Calculations on a Zn atom (neighbours O at 1.99, 2.04, 2.04, 2.10 and 2.25 Å; nearest metal Zn at 2.83 Å; 3.84 Å from the defect) at an O vacancy (charge +1; the missing O was bonded to 1 In, 1 Ga and 2 Zn; nearest metals Zn at 1.6 Å, Ga at 1.9 Å, Zn at 2.3 Å, In at 3.0 Å and Ga at 3.2 Å) in amorphous InGaZnO4 with HSE06 on r²SCAN geometries (remark: a learned potential made the glass; the structure isn't a minimum in HSE06; this form is never the stable one in HSE06) yield a net s spin on the atom (in its PAW sphere) of 0.003 electrons, a net p spin on the atom (in its PAW sphere) of 0.001 electrons and a net d spin on the atom (in its PAW sphere) of 0.000 electrons.